Simulation summary

AgLi [I41/amd]; r2SCAN; average DOS within approximately ±0.2 eV of the Fermi level 0.311 states/eV per atom; mean Fermi velocity ⟨v_F⟩ 9.197 10⁵ m/s